First-principles data

Formula, Space group, Method, Theoretical density [g/cm³], Decomposition energy ΔEd (compound minus competing phases) [meV/atom], Cohesive energy (E_coh) [eV atom⁻¹], Total DOS at the Fermi energy [per eV per atom]
Li4YbAs2, "R-3m, No. 166", r2SCAN, 4.75, 10, 2.98, 0.41